We ran r2SCAN+rVV10 on K₂SiSe₃ (P1̄) and found that its bulk modulus is 19 GPa. When Ba₃Ru₂O₉ (R3̄c) is calculated with r2SCAN, the bulk modulus is 79 GPa. When K₃SiTe₃ (C2/m) is calculated with r2SCAN+rVV10, the bulk modulus is 18 GPa. We ran r2SCAN on Mg₃Mn₄Si₄ (Immm) and found that its bulk modulus is 71 GPa. When ZnGa (Cmcm) is calculated with r2SCAN, the bulk modulus is 74 GPa. When TiMnIr₂ (P4/mmm) is calculated with r2SCAN, the bulk modulus is 234 GPa. We ran r2SCAN on Ti2Fe3Si (P63/mmc) and found that its bulk modulus is 162 GPa. We ran r2SCAN on KCuZnTe₂ (Pnma) and found that its bulk modulus is 36 GPa. We ran r2SCAN on HfSnO₄ (P2/c) and found that its bulk modulus is 198 GPa. When Sc₃Mg₃Pd₂ (P4/mmm) is calculated with r2SCAN, the bulk modulus is 65 GPa. We ran r2SCAN on CaRhBi (Pnma) and found that its bulk modulus is 79 GPa. We ran r2SCAN+rVV10 on YCuIn₂ (I4/mmm) and found that its bulk modulus is 75 GPa. When LaAg3Sn2 (C2/m) is calculated with r2SCAN+rVV10, the bulk modulus is 75 GPa. When CaCoGe2O6 (C2/c) is calculated with r2SCAN+U, the bulk modulus is 109 GPa. When Li2MnBr6 (R-3) is calculated with r2SCAN+rVV10, the bulk modulus is 19 GPa. We ran r2SCAN+rVV10 on Y4C2Cl5 (C2/m) and found that its bulk modulus is 41 GPa. We ran r2SCAN on Ca2LuNbO6 (P21/c) and found that its bulk modulus is 157 GPa. We ran r2SCAN+U on Fe₃₈O₃₉ (P1̄) and found that its bulk modulus is 171 GPa. We ran r2SCAN+rVV10 on Ga₂AlN₃ (Cmc2₁) and found that its bulk modulus is 205 GPa. When LiNbO3-type MnSnO₃ is calculated with r2SCAN+U+rVV10, the bulk modulus is 185 GPa. Measurements on MnSnO3 (perovskite structure, Pnma) find a bulk modulus of 196 GPa (powder, isothermal, zero-pressure value from 7-20 GPa data, derivative assumed 4, static compression). We ran r2SCAN on Pt₆Cu₅In (P2/m) and found that its bulk modulus is 205 GPa. We ran r2SCAN on LiAsN₂ (Pna2₁) and found that its bulk modulus is 110 GPa. When Tl₂Mn₃F₈ (C2/m) is calculated with r2SCAN+U+rVV10, the bulk modulus is 43 GPa. We ran r2SCAN on HoFe₆Ga₆ (Immm) and found that its bulk modulus is 128 GPa.